First-principles data

r²SCAN gives tetragonal ordered Ba0.8Sr0.2Mg in #123 (remark: metallic, and in good metals electrons carry most of the heat) a K/μ of 1.56, a longitudinal acoustic velocity of 3.23 km s⁻¹, a shear sound velocity of 1.90 km s⁻¹, an average speed of sound of 2.11 km s⁻¹, a Debye temp. of 182 K and a minimum lattice thermal conductivity κ_min of 0.33 W/m-K.

r2SCAN shifted to the HSE06 gap+SOC predicts that trigonal Cs3Bi2Br6Cl3 in #164 has a real part of the refractive index at 589 nm with the electric field perpendicular to c of 2.25 and a refractive index n in the crystallographic c direction at λ = 589 nm of 2.21.

r2SCAN+rVV10 predicts that monoclinic Ga2ZrBr4Cl2 in #12 has an abs(CQ) for Zr of 20.7 MHz, a highest Zr NQR frequency of 6.10 MHz, an electric field gradient Vzz at Br of -10.7 ×10²¹ V/m², a ηQ(Br) of 0.34, an abs(CQ) for Br of 80.1 MHz and a highest Br NQR frequency of 40.8 MHz.

r²SCAN gives tetragonal LuRu4B4 in #142 an unscreened Drude plasma frequency ħω_p of 2.10 eV, a minimum unscreened ħω_p over polarizations of 1.85 eV, a lowest plasmon excitation energy of 23.72 eV, a solar-weighted absorptance of an optically thick sample of 44 %, a visible light transmittance of a 10 nm film of 17 % and a hyperbolic bandwidth of 0.00 eV.

r2SCAN+rVV10 gives monoclinic Cs3Ce2YS6 in #12 a NN Y–S separation of 2.78 Å, a NN Ce–S separation of 2.87 Å and a NN Cs–S separation of 3.47 Å.

r²SCAN predicts that SrCuAl in P4/nmm has an avg. Bader charge (Sr) of 1.22 e, an avg. Bader charge (Cu) of -2.20 e and an avg. Bader charge (Al) of 0.98 e.

r²SCAN gives triclinic CrTiO4(SO4) in #1 a hole effective mass at 21° from [011] of 36 m_0.

r2SCAN+rVV10 gives monoclinic CsCuTe3 in #15 a ΔEf of -0.5 eV atom⁻¹.

r²SCAN gives monoclinic Cs3NpO4(OH)2·3H2O in #15 an avg. Bader vol. (Cs) of 34.6 Å^3, an avg. Bader vol. (Np) of 13.8 Å^3, an avg. Bader vol. (O) of 17.3 Å^3 and an avg. Bader vol. (H) of 2.0 Å^3.

r²SCAN gives cubic Fe2WGa in #225 an ε″ (interband, 0.5 eV) of 41, an ε″ (interband, 0.75 eV) of 26, an ε″ (interband, 1 eV) of 28, an ε″ (interband, 1.25 eV) of 29, an ε″ (interband, 1.5 eV) of 27 and an ε″ (interband, 2 eV) of 23.

r2SCAN shifted to the HSE06 gap predicts that monoclinic ThAs8O18 in #15 has a refractive index n (λ → ∞) of 1.80, an electronic part of the relative permittivity (εel) of 3.25, an index of refraction at 589 nm of 1.83, a zero-frequency electronic birefringence Δn(0) of 0.034, a refractive-index anisotropy at 589 nm of 0.038 and an Abbe number (νd) of 38.

HSE06 gives monoclinic Au3Sn2Bi in #11 a theoretical Eg^SOC of 0.00 eV.

r2SCAN+rVV10 gives orthorhombic Rb2CuTaS4 in #70 an electric field gradient Vzz at Rb of 1.53 ×10²¹ V/m², a ηQ(Rb) of 0.74, an abs(CQ) for Rb of 4.94 MHz, a highest Rb NQR frequency of 2.68 MHz, an electric field gradient Vzz at Cu of -1.47 ×10²¹ V/m² and a ηQ(Cu) of 0.45.

r2SCAN+U predicts that trigonal NaScVCl6 in #163 has a magnetic Curie temperature of 0.96 K, a mean-field critical temperature of 1.3 K, a Curie–Weiss temperature of 1.3 K, a spin wave (SW) bandwidth WSW of 0.32 meV, a spin wave stiffness D of 1.4 meV Å² and an exchange constant A of 0.01 pJ/m.

r2SCAN+U predicts that monoclinic FeV2O6 in #15 has an effective mass of electrons at an angle of 20° to the crystallographic c axis of 4.0 m_0, an electron effective mass at 20° from the normal to the bc plane of 14 m_0 and an electron effective mass me* along the b direction of 30 m_0.

r²SCAN predicts that hexagonal Y3PtIn5 in #189 has a ⟨ε2^inter⟩ (800–2500 nm) of 26.